1. wurtzite AlN, (10-10)-oriented surface: r2SCAN+rVV10 specific surface energy 2.62 J/m²
2. CaZnSi [P-6m2]: r2SCAN meta-GGA magnetic moment 0.00 μB per atom
3. WS2 with 10^19.5 tantalum dopant atoms per cubic centimetre, synthesized at 900 °C with the anion share set to 0: VASP (PBEsol with hybrid band edges) (remark: an upper limit) base-10 logarithm of the compensating charge per cubic centimeter 12
4. CuMoO4-III [P-1]: r2SCAN meta-GGA formation energy from the elements -1.65 eV per atom; vs measured: formation enthalpy -226.6 kcal/mol
5. Cu on the Pd(100) seed (−2% strain, 10 ML/s deposition at 485 K): PBE hop and exchange barriers with kinetic Monte Carlo proportion of atoms entering the seed by place exchange 0.2 %
6. Pd2Nd2Ca [P4/mbm], interstitial hydrogen atom: r2SCAN meta-GGA (remark: 4f moments left out) binding energy of a single interstitial H atom 0.79 eV, ΔV_rel(H_i) 1.6 Å³, ΔM_tot of the cell on adding one H atom 0.00 μ_B
7. Nd2Ti2O7 [Fd-3m], (110) surface: r2SCAN meta-GGA specific surface energy 1.13 J/m²
8. TlTaS3 [Pnma]: r2SCAN+rVV10 formation energy from the elements -0.96 eV per atom